{"compound": "gaseous OsS3", "system": "name: osmium trisulfide", "method": "ωB97M-V//ωB97X-D3(BJ)", "ground-state spin multiplicity": 1}
{"compound": "gaseous RhF(NH2)⁺", "system": "cation of: amidofluororhodium", "method": "ωB97M-V//ωB97X-D3(BJ)", "remark": "a ground state's spin is unsure", "ground-state spin multiplicity": 3}